We ran rVV10 on silicon diselenide (space group P-3m1) (+1.5% biaxial strain in the (0001) plane) (remark: doubtful: the gap is so narrow that the bands may be inverted) and found that its average electron effective mass is 0.29 mₑ.

We ran DFT (r2SCAN) on GeLi2Se4Zn (space group I-42m) (remark: doubtful) and found that its average electron effective mass is 0.22 mₑ.

We ran DFT (r2SCAN) on Mg2S2SeZn (space group I4mm) and found that its average electron effective mass is 0.44 mₑ.

When BrH2La (space group R-3m) (on the lattice of LaH2I) is calculated with r2SCAN+D3(BJ), the average electron effective mass is 2.69 mₑ.

We ran vdW-DF-cx on GeO5SnZn (space group C2/c) and found that its average electron effective mass is 0.26 mₑ.

When N5O2Ta2Y3 (space group I4/mmm) (at 15 GPa) is calculated with rMS-RPBEl, the average electron effective mass is 0.12 mₑ.

When Si2H2Cl4 (space group P21/c) (+1% uniaxial strain along [001]) is calculated with rVV10 (remark: doubtful), the average electron effective mass is 1.80 mₑ.

When LiYbS2 (space group R-3m) is calculated with hybrid DFT (HSE06), the average electron effective mass is 0.42 mₑ.

We ran DFT (r2SCAN) on ordered PbSr0.5Ca0.5S2 (space group P2/m) and found that its average electron effective mass is 0.30 mₑ.

When B5SbAs4 (space group R3m) is calculated with DFT (PBEsol), the average electron effective mass is 0.30 mₑ.

When Sc2Se2SnTe2 (space group Imm2) is calculated with DFT (PBEsol), the average electron effective mass is 0.47 mₑ.

We ran DFT (r2SCAN) on Ca2Se4Si (space group P2_1/m) (on the lattice of Ca2SiS4) and found that its average electron effective mass is 0.44 mₑ.